Calculated properties

[HSE06//r²SCAN+rVV10] initially clean β-Si₃N₄(101̄0) with 4.5 H/nm² adsorbed, reaction H(g) → H(surface), periodic surface cell, 1.32 nm² in area (remark: not checked against measurements; a rebuilt layer, which a real surface needn't reach): mean reaction energy between zero coverage and this coverage = -3.99 eV
[rev-vdW-DF2//r²SCAN+rVV10] Ge(110) with top-site H termination (one H per top Ge atom) and 8.8 Br per nm² substituted for H, reaction H(surface) + 1/2 Br2(g) → Br(surface) + 1/2 H2(g), periodic surface cell, 1.36 nm² in area (remark: r2SCAN+rVV10 missed its lab check on metals; a rebuilt layer, which a real surface needn't reach): mean reaction energy between zero coverage and this coverage = -1.09 eV
[r²SCAN+rVV10] initially bare GaAs(110), after adsorbing 11.8 F per nm², reaction HF(g) → F(surface) + 1/2 H2(g), 1.35 nm² cell (remark: this method missed its lab check on metals; a rebuilt layer, which a real surface needn't reach): mean reaction energy between zero coverage and this coverage = -0.72 eV
[rev-vdW-DF2//r²SCAN+rVV10] (2×1) O/W(110) surface (1/2 ML O in 3-fold hollows) with an additional 3.5 adsorbed F per nm², reaction F(g) → F(surface), periodic surface cell, 1.13 nm² in area (remark: r2SCAN+rVV10 missed its lab check): mean reaction energy between zero coverage and this coverage = -4.93 eV